{"compound": "the reaction AlH(N(CH3)3)* → AlH* + N(CH3)3* on Ru(0001)", "method": "optB88-vdW//rev-vdW-DF2", "remark": "the same calculation in rev-vdW-DF2 missed its lab check", "activation energy (E_a) relative to the adsorbed reactant state [eV]": 1.22}
{"compound": "reaction cyclo[C(CH2CH3)CH2CH2CHCH]* → EtCpH* + H* on Ni/Si-terminated NiSi(010) (axes b < a < c)", "system": "EtCpH: 1-ethylcyclopentadiene", "method": "RPBE//rev-vdW-DF2", "activation energy (E_a) relative to the adsorbed reactant state [eV]": 0.70}
{"compound": "CF2* dissociation to CF* + F* at the (111) surface of rhodium", "method": "r2SCAN+rVV10//rev-vdW-DF2", "remark": "the same calculation in rev-vdW-DF2 missed its lab check; the slab's lower magnetic state isn't used", "activation energy (E_a) relative to the adsorbed reactant state [eV]": 0.38}
{"compound": "Ti(C2H4)Cl3* → TiCl3* + C2H4* on Al-terminated γ-TiAl(110)", "method": "optB88-vdW//rev-vdW-DF2", "remark": "the same calculation in rev-vdW-DF2 missed its lab check; the top lies below the separated reactants or products", "activation energy (E_a) relative to the adsorbed reactant state [eV]": 0.59}
{"compound": "MoCl4* → MoCl3* + Cl* on Mo(110) precovered with 10.7 Si/nm²", "system": "1.12 nm² surface supercell", "method": "r2SCAN+rVV10//rev-vdW-DF2", "remark": "the same calculation in rev-vdW-DF2 missed its lab check on clean surfaces' barriers", "activation energy (E_a) relative to the adsorbed reactant state [eV]": 0.19, "apparent activation energy relative to the gas-phase reactant [eV]": -2.28, "ΔE_TS relative to the clean surface (gas-phase reference for both) [eV]": 3.45}
{"compound": "dissociation of adsorbed (CH3)3CN into CH3C(CH2)(CH3)N* and H* on Al-terminated Al3Ta(110)", "method": "optB88-vdW//rev-vdW-DF2", "remark": "the same calculation in rev-vdW-DF2 missed its lab check", "activation energy (E_a) relative to the adsorbed reactant state [eV]": 1.96}
{"compound": "the reaction Al(C2H5)2I* → Al(C2H5)I* + C2H5* on Al-terminated θ-CuAl2(001)", "method": "optB88-vdW//rev-vdW-DF2", "remark": "the same calculation in rev-vdW-DF2 missed its lab check", "activation energy (E_a) relative to the adsorbed reactant state [eV]": 0.35, "apparent activation energy relative to the gas-phase reactant [eV]": -1.29}
{"compound": "reaction Hf(N(CH3)2)2(NH)* → Hf(N(CH3)2)2N* + H* on Hf/N-terminated HfN(100)", "method": "rev-vdW-DF2", "remark": "this method missed its lab check; the program warned about an electronic state", "activation energy (E_a) relative to the adsorbed reactant state [eV]": 1.32}
{"compound": "dissociation of adsorbed CH3CH(C)CH3 into adsorbed CH3C(C)CH3 and H on the Al/Co-terminated CoAl(110) surface", "method": "r2SCAN+rVV10//rev-vdW-DF2", "remark": "the same calculation in rev-vdW-DF2 missed its lab check; the slab's lower magnetic state isn't used", "activation energy (E_a) relative to the adsorbed reactant state [eV]": 0.54}
{"compound": "the reaction Ti(N(CH3)2)(NH3)(Cp)* → Ti(NH3)(Cp)* + N(CH3)2* on N/Ti-terminated TiN(100)", "method": "r2SCAN+rVV10//rev-vdW-DF2", "remark": "the same calculation in rev-vdW-DF2 missed its lab check; a lower path, on which other bonds change too, may exist", "activation energy (E_a) relative to the adsorbed reactant state [eV]": 1.42}
{"compound": "the reaction SiCl3N(C(CH3)(NCH3))(CH3)* → Me-amd* + SiCl3* on Si-terminated MnP-type RhSi(011) (axes b < a < c)", "system": "Me-amd: N,N'-dimethylacetamidinate", "method": "optB88-vdW//rev-vdW-DF2", "remark": "the same calculation in rev-vdW-DF2 missed its lab check; a lower, chelated state may have been missed; a lower path, on which other bonds change too, may exist; only an estimate, as no saddle converged", "activation energy (E_a) relative to the adsorbed reactant state [eV]": 1.44}
{"compound": "cyclo[CH(SiI)CHCHCHCH]* dissociation to cyclo[CH(Si)CHCHCHCH]* + I* over the Sc/Si-terminated (010) surface of ScSi (indexed with c < a < b)", "method": "rev-vdW-DF2", "remark": "this method missed its lab check; the path may rise further; a lower path, on which other bonds change too, may exist; the barrier may be far too high, as the path may not begin at the reactant's lowest pose; only an estimate, as no saddle converged", "activation energy (E_a) relative to the adsorbed reactant state [eV]": 0.79}
{"compound": "dissociation of adsorbed NH3 into NH2* and H* on Si-terminated CoSi2(111)", "method": "r2SCAN+rVV10//rev-vdW-DF2", "remark": "the same calculation in rev-vdW-DF2 missed its lab check; a stray imaginary mode, so a lower structure may lie near", "activation energy (E_a) relative to the adsorbed reactant state [eV]": 1.00, "apparent activation energy relative to the gas-phase reactant [eV]": -0.08}
{"compound": "dissociation of adsorbed PF3 into PF2* and F* on Si-terminated Mo3Si(110)", "method": "r2SCAN+rVV10//rev-vdW-DF2", "remark": "the same calculation in rev-vdW-DF2 missed its lab check", "activation energy (E_a) relative to the adsorbed reactant state [eV]": 0.97, "apparent activation energy relative to the gas-phase reactant [eV]": -0.71}
{"compound": "the reaction Mo(OH)N* → MoN* + OH* on Mo/N-terminated β-Mo2N(001)", "method": "RPBE//rev-vdW-DF2", "activation energy (E_a) relative to the adsorbed reactant state [eV]": 1.45}
{"compound": "the reaction CH2OH* → HCHO* + H* on Ni-terminated δ-Ni2Si(100) (axes b < a < c)", "method": "r2SCAN+rVV10//rev-vdW-DF2", "remark": "the same calculation in rev-vdW-DF2 missed its lab check", "activation energy (E_a) relative to the adsorbed reactant state [eV]": 0.84}